Calculated properties

According to GGA-PBEsol, YAlN2 (Ima2) (remark: doubtful: it includes the strain energy of another functional's geometry) has a ΔE relative to the R3m configuration of -18.23 meV/atom.
According to GGA-PBEsol, chromium sesquisulfide (#148) (at the lattice parameters of Cr₂Se₃) has a net magnetic moment μ of 1.20 μ_B/atom.
According to GGA-PBEsol, Ni3GaN (Pm-3m) has a calculated Eg of 0.00 eV.
According to PET-OMAD-S (machine-learned potential), In₂Al₂N₃P (#25) (under uniaxial strain of +3% in the [100] direction) has a volume of 15.0 Å³/atom.
According to GGA-PBE, Ti₃MoSi₄ (#6) (under uniaxial strain of +1% in the [010] direction) has an a of 4.966 angstrom, a lattice parameter b of 3.703 angstrom, a unit-cell edge length c of 6.406 angstrom, a crystallographic density Dx of 4.960 g cm⁻³, a mean distance to the closest neighbouring atom of 2.480 angstrom and a shortest Mo–neighbor distance in the first coordination shell of 2.542 angstrom.
According to PBE0@PBE, a 2D slab of Al₂InGaTeSe₃ (isotropic in-plane strain of -2%) (remark: doubtful) has an ionization energy of 6.29 eV.
According to GGA-PBEsol, kesterite copper zinc tin sulfide (under uniaxial strain of +1.5% in the [001] direction) has an a of 5.351 angstrom, a unit-cell edge length c of 10.93 angstrom, a crystallographic density Dx of 4.663 g cm⁻³, a mean distance to the closest neighbouring atom of 2.309 angstrom, a shortest S–neighbor distance in the first coordination shell of 2.282 angstrom and a largest S–ligand distance in the first coordination shell of 2.444 angstrom. Experimentally, unstrained Cu2ZnSnS4 (I-4) has a = 5.434, c = 10.838 Å (single crystal, off-stoichiometric, Cu/(Zn+Sn)=0.99, Zn/Sn=0.90). Experimentally, unstrained Cu2ZnSnS4 (tetragonal, I-4) has a density of 4.49 g/cm³ (directly measured density).
At the PBE+D3(BJ) level, Zn₂PCl (#156) (biaxial ε∥ = +1.5%, (0001) plane) shows a strain energy of 3.404 meV/atom and an average in-plane stress (tensile positive) of 1.961 GPa.
At the MACE-MPA-0 (machine-learned potential) level, Pb₂HfZrO₆ (#123) (remark: without LO-TO splitting) shows a highest phonon wavenumber at q = 0 (without LO–TO splitting) of 768 1/cm.
At the MACE-MPA-0 (machine-learned potential) level, Li₄Cu₄PAs₃ (#38) shows a bulk modulus B0 of 54 GPa.
At the GGA-PBE level, Mn₄CoPtNi₂ (#99) shows a density of states within about 0.2 eV of the Fermi energy of 0.583 states/eV per atom, a near-EF spin polarization of -5.09 % and a max. atomic spin moment ms of 3.691 Bohr magnetons.
At the GGA-PBE level, Ni3Ag3Sn2 (P4mm) (at 10 GPa) shows a density of states within about 0.2 eV of the Fermi energy of 0.435 states/eV per atom.